First-principles data

crystal, space group, system, method, remark, γ_surf [J/m2]
Co1 La1 Ni4(201) surface, Cmmm, -, DFT-r2SCAN, -, 1.74
Hf1 O6 Th2(311) surface, Pbcn, -, DFT-r2SCAN, -, 1.10
Fe3 Ge4 Rh1(3-1-21) surface, R3, -, DFT-r2SCAN, -, 1.18
fluorite-type barium chloride(331) surface, -, -, r2SCAN+rVV10, -, 0.36
Al1 Fe2 Ta1(0001) surface, P3m1, -, DFT-r2SCAN, -, 2.30
CoTe, P63/mmc, (20-21) surface, DFT-r2SCAN, -, 0.56
Ca1 Ge1 Pb1 Sn1 Te4(001) surface, Pmmm, -, r2SCAN+rVV10, perhaps lowered by a distortion, 0.35
O6 Tl2 W1(11-21) surface, P321, -, DFT-r2SCAN, -, 0.68